Simulation summary

rVV10 run on AuOCl (space group P-1) finished: N(E) within ~0.2 eV of E_F = 0.262 states/eV per atom
HSE06 run on BiMoN₃ (space group #63), -2% biaxial strain in the (001) plane finished: mean atomic volume = 14.1 Å³/atom
mBEEF run on Sr4SbPBr2 (space group I-4m2), at 1 GPa finished: mean atomic volume = 33.9 Å³/atom
PBEsol run on rock-salt GaAs (space group Fm-3m) finished: N(E) within ~0.2 eV of E_F = 0.541 states/eV per atom, mean carrier speed at the Fermi energy = 9.686 10⁵ m/s, relative energy vs. the sphalerite-type polymorph = 267.6 meV/atom
r2SCAN run on Fr2WOCl5 (space group I4mm), +1% biaxial strain in the (001) plane finished: E_strain = 0.419 meV/atom, average in-plane stress (σ_xx + σ_yy)/2 (tensile > 0) = 0.156 GPa
SevenNet-l3i5 (machine-learned potential) run on SrLaAg2Sn2 (space group P-3m1) finished: mean atomic volume = 28.2 Å³/atom
vdW-DF-C09 run on PdAu (space group C2/m) finished: mean atomic volume = 15.8 Å³/atom
PBEsol run on TiGaB (space group #187), +1% biaxial strain in the (0001) plane finished: lowest zone-center optical phonon frequency (negative if imaginary) = 138.3 1/cm
HSE06 run on Hf₂RuCu (space group #225), -1.6% uniaxial strain along [110] finished: lowest zone-center optical phonon frequency (negative if imaginary) = 118.3 1/cm
r2SCAN run on VRuGe (space group #187), on the lattice of NbRuGe finished: average nearest-neighbor distance ⟨d_NN⟩ = 2.598 Å, mean bond length between the V site and its 14 nearest neighbours = 2.872 Å
r2SCAN run on Mg₅STe₄ (space group #119) finished: C13 = 35.45 GPa, C33 = 47.83 GPa, C44 = 20.39 GPa, Poisson's ratio ν_H in the Hill approximation = 0.340, longitudinal sound speed in the polycrystalline material = 4.144 km/s, transverse wave speed c_T in a polycrystalline solid = 2.038 km/s
r2SCAN run on CsAuF4 (space group Immm) finished: heat of formation = -1.97 eV per atom
r2SCAN run on LiCaBO₃ (space group #2) (remark: doubtful) finished: hole eff. mass (directional harmonic avg.) = 3.586 mₑ
rev-vdW-DF2 run on LaAg₂Zn (space group #166) finished: N(E) within ~0.2 eV of E_F = 0.709 states/eV per atom, mean carrier speed at the Fermi energy = 4.696 10⁵ m/s
GFN1-xTB (tight binding) run on InGa₃N₄ (space group #160), +2.25% shear strain between [1-100] and [11-20] finished: E_strain = 1.075 meV/atom, τ = 1.109 GPa
PBEsol run on Zr₂HfN (space group #71) finished: heat of formation = -1.01 eV per atom